Calculations on SiGe7 in P-4m2, #115 (-2% uniaxial deformation along [110]) with PET-OMAD-S (machine-learned potential) yield an E(ε) − E(0) of 2.126 meV/atom and a uniaxial stress (tension positive) of -1.508 GPa.
Calculations on Na8SeS3 in Pm-3m with mBJ yield an electron effective mass m* of 0.43 m_e.
With PET-OMAD-S (machine-learned potential), we obtain for Sc2PdAu in P4/mmm a ΔHf of -0.86 eV per atom.
Calculations on HfZrTiS6 in P3m1, #156 (uniaxially strained by +1.5% along [11-20], zero transverse strain) with rVV10 (remark: without LO-TO splitting) yield an ω_max(Γ) of 341 cm⁻¹.